First-principles data

Q: What does CCSD(T)//ωB97X-D3(BJ) give for gas-phase NH₂⁺ formation via e⁻ + MgH(NH₂) → MgH + NH₂⁺ + 2e⁻ (remark: not checked against measurements)?
A: The thermochemical onset at 0 K is 14.79 eV.

Task: estimate the ωB97M-V//ωB97X-D3(BJ) result for gas-phase C₂H₄⁺ formation via e⁻ + Fe(C₂H₄)(CO)₄ → Fe(CO)₄ + C₂H₄⁺ + 2e⁻ (remark: not checked against measurements; the double hybrid and the other functionals disagree; a ground state's spin is unsure).
Answer: thermochemical onset at 0 K 11.34 eV

Task: estimate the CCSD(T)//ωB97X-D3(BJ) result for the gas-phase dissociative electron attachment e⁻ + SiOF(OH) → SiF(OH) + O⁻ (remark: not checked against measurements).
Answer: thermochemical onset at 0 K 4.09 eV

Task: estimate the PBE0-D3(BJ)//ωB97X-D3(BJ) result for H⁺ fragment ion production via e⁻ + GeH₃(NH₂) → GeH₂(NH₂) + H⁺ + 2e⁻ in the gas phase (remark: not checked against measurements).
Answer: thermochemical onset at 0 K 16.92 eV

Q: What does ωB97M-V//ωB97X-D3(BJ) give for the gas-phase dissociative electron attachment e⁻ + Ru(MeCp)2 → Ru(MeCp) + MeCp⁻ (remark: not checked against measurements)?
A: The thermochemical onset at 0 K is 4.26 eV.

Task: estimate the CCSD(T)//ωB97X-D3(BJ) result for the reaction TeO₂(OH)(g) + e⁻ → TeO₂⁺(g) + OH⁻(g) + e⁻ (remark: not checked against measurements; spin-contaminated).
Answer: thermochemical onset at 0 K 10.54 eV

Task: estimate the ωB97M-V//ωB97X-D3(BJ) result for the dipolar dissociation (DD) channel e⁻ + GeCl₃I → I⁻ + [GeCl₃]⁺ + e⁻ (gas phase) (remark: not checked against measurements).
Answer: thermochemical onset at 0 K 7.99 eV

Q: What does PBE0-D3(BJ)//ωB97X-D3(BJ) give for the gas-phase reaction e + Cr(OH) → OH⁺ + Cr + 2e (remark: not checked against measurements)?
A: The thermochemical onset at 0 K is 16.42 eV.

Q: What does B2GP-PLYP-D3(BJ)//ωB97X-D3(BJ) give for gas-phase OH⁺ formation via e⁻ + TaO(OH)₂ → TaO(OH) + OH⁺ + 2e⁻ (remark: not checked against measurements)?
A: The thermochemical onset at 0 K is 18.54 eV.

Q: What does B2GP-PLYP-D3(BJ)//ωB97X-D3(BJ) give for the dipolar dissociation (DD) channel e⁻ + HO₂ → H⁻ + [O₂]⁺ + e⁻ (gas phase) (parent molecule: hydroperoxyl radical) (remark: not checked against measurements)?
A: The thermochemical onset at 0 K is 13.53 eV.

Q: What does CCSD(T)//ωB97X-D3(BJ) give for the gas-phase dissociative electron attachment e⁻ + SnH2(SiH3) → SnH(SiH3)⁻ + H (remark: not checked against measurements)?
A: The thermochemical onset at 0 K is 0.54 eV.

Q: What does r²SCAN-D4//ωB97X-D3(BJ) give for the dipolar dissociation (DD) channel e⁻ + InOI → O⁻ + [InI]⁺ + e⁻ (gas phase) (remark: not checked against measurements)?
A: The thermochemical onset at 0 K is 9.76 eV.

Q: What does r²SCAN-D4//ωB97X-D3(BJ) give for the gas-phase ion-pair formation e⁻ + Ru(PhEt)(chd) → Ru(chd)⁻ + PhEt⁺ + e⁻ (PhEt: ethylbenzene, chd: 1,3-cyclohexadiene) (remark: not checked against measurements)?
A: The thermochemical onset at 0 K is 11.16 eV.

Task: estimate the B2GP-PLYP-D3(BJ)//ωB97X-D3(BJ) result for the gas-phase ion-pair formation e⁻ + Hf(NMe2)3(OMe) → Hf(NMe2)3⁺ + OCH3⁻ + e⁻ (remark: not checked against measurements).
Answer: thermochemical onset at 0 K 9.03 eV

Q: What does r²SCAN-D4//ωB97X-D3(BJ) give for the gas-phase dissociative electron attachment e⁻ + [Cu(iPr-amd)]2 → Cu(iPr-amd)⁻ (rearranged) + Cu(iPr-amd) (iPr-amd: N,N'-diisopropylacetamidinato) (remark: not checked against measurements)?
A: The thermochemical onset at 0 K is 3.67 eV.

Task: estimate the B2GP-PLYP-D3(BJ)//ωB97X-D3(BJ) result for the gas-phase dissociative ionization e⁻ + Ni(CO)(PF3) → Ni(PF3)⁺ + CO + 2 e⁻ (remark: not checked against measurements).
Answer: thermochemical onset at 0 K 10.48 eV

Q: What does PBE0-D3(BJ)//ωB97X-D3(BJ) give for gas-phase NH₂⁺ formation via e⁻ + ZrF₂(NH₂) → ZrF₂ + NH₂⁺ + 2e⁻ (remark: not checked against measurements; a ground state's spin is unsure)?
A: The thermochemical onset at 0 K is 15.60 eV.

Q: What does CCSD(T)//ωB97X-D3(BJ) give for the gas-phase dissociative ionization e⁻ + BMe2Br → BMe2 + Br⁺ + 2 e⁻ (remark: not checked against measurements)?
A: The thermochemical onset at 0 K is 16.21 eV.

Task: estimate the r²SCAN-D4//ωB97X-D3(BJ) result for the dipolar dissociation (DD) channel e⁻ + LaF₂ → F⁻ + [LaF]⁺ + e⁻ (gas phase) (remark: not checked against measurements).
Answer: thermochemical onset at 0 K 8.90 eV

Task: estimate the B2GP-PLYP-D3(BJ)//ωB97X-D3(BJ) result for the gas-phase electron-impact dissociative ionization e + W(CO)₃(NH₃) → W(CO)₂(NH₃)⁺ + CO + 2e (remark: not checked against measurements).
Answer: thermochemical onset at 0 K 9.75 eV

Task: estimate the r²SCAN-D4//ωB97X-D3(BJ) result for the gas-phase dissociative electron attachment e⁻ + SiHMe(OEt)2 → SiHMe(OEt) + OEt⁻ (remark: not checked against measurements).
Answer: thermochemical onset at 0 K 3.24 eV

Task: estimate the B2GP-PLYP-D3(BJ)//ωB97X-D3(BJ) result for the dissociation of an isolated Se(CF₃)Cl molecule into Se(CF₃) and Cl⁻ upon capture of a free electron (remark: not checked against measurements).
Answer: thermochemical onset at 0 K -1.00 eV

Task: estimate the r²SCAN-D4//ωB97X-D3(BJ) result for the gas-phase dissociative ionization e⁻ + Mo(NtBu)2Cl2 → Mo(NtBu)2Cl⁺ + Cl + 2 e⁻ (remark: not checked against measurements).
Answer: thermochemical onset at 0 K 11.48 eV

Q: What does PBE0-D3(BJ)//ωB97X-D3(BJ) give for the gas-phase dissociative electron attachment e⁻ + IrMeCl → IrMe⁻ + Cl (remark: not checked against measurements; a ground state's spin is unsure)?
A: The thermochemical onset at 0 K is 2.33 eV.